Simulation summary

## NaMnPbO4 in Cmcm
PBE+U results
mean atomic volume: 15.8 Å3/atom